When a surface Ru atom (bonded to O and 9 Ru, and to C and S of the adsorbate; 1.1 Å below the adsorbate-free surface's top heavy atom) beside intact adsorbed COS on Ru(0001), with a quarter layer of O in hcp hollows (2×2) (coverage 0.99 per nm²) is calculated with PBEsol ΔSCF on r2SCAN+rVV10 geometries (remark: its lab check passed, but had no case like this; partly dissociated, with a bond stretched by over 18%; at best metastable, as a reacted form is lower), the binding energy E$_{b}$ of the ruthenium 3d5/2 level with respect to the Fermi energy after calibration to one experimental line is 280.19 eV and the XPS chemical shift of Ru 3d5/2 from the substrate component is 0.20 eV.